First-principles data

In the lab, Cr2AlC (P63/mmc) shows a shear modulus of 116 GPa (sample of density 5.1 g/cm3) and a Young's modulus of 282 GPa (211 MAX phase).
Q: What does r2SCAN meta-GGA give for Cr2AlC MAX phase [P63/mmc]?
A: The G is 134 GPa and the Young's modulus is 317 GPa.

Q: What does r2SCAN meta-GGA give for lithium magnesium arsenide (LiMgAs) [No. 216]?
A: The G is 41 GPa and the Young's modulus is 97 GPa.

Q: What does r²SCAN+rVV10 give for bismuth tantalum sulfide (Bi₂Ta₃S₆) [No. 193]?
A: The G is 28 GPa and the Young's modulus is 75 GPa.

Q: What does r2SCAN meta-GGA give for S1 Te3 Y3 [No. 214]?
A: The G is 32 GPa and the Young's modulus is 78 GPa.

Q: What does r²SCAN+rVV10 give for Cl2 K1 O4 Sb3 [No. 38]?
A: The G is 29 GPa and the Young's modulus is 73 GPa.

Task: estimate the r²SCAN+rVV10 result for mercury zinc telluride (Hg₃ZnTe₄) [No. 121].
Answer: G 16 GPa and Young's modulus 42 GPa

Task: estimate the r2SCAN meta-GGA result for cubic dititanium carbide.
Answer: G 80 GPa and Young's modulus 203 GPa

Q: What does r²SCAN+rVV10 give for manganese hydride (Mn₄H₇) [No. 215]?
A: The G is 50 GPa and the Young's modulus is 134 GPa.

Task: estimate the r2SCAN meta-GGA result for L12 CoPt₃.
Answer: G 96 GPa and Young's modulus 255 GPa

Q: What does r²SCAN+rVV10 give for C2 O1 Th3 [No. 71]?
A: The G is 85 GPa and the Young's modulus is 217 GPa.

Task: estimate the DFT (PBEsol) result for intermetallic ScHfSn [No. 194].
Answer: G 48 GPa and Young's modulus 125 GPa

Q: What does r2SCAN meta-GGA give for intermetallic DyFe₂Al [No. 164]?
A: The G is 58 GPa and the Young's modulus is 145 GPa.